DFT results

r2SCAN+SOC gives Au6Sn2Bi3Sb in #38 (remark: doubtful: it includes the strain energy of another functional's geometry) an energy of mixing from Au3SnSb2 and Au3SnBi2 in the I4/mmm structure of 2.076 meV/atom.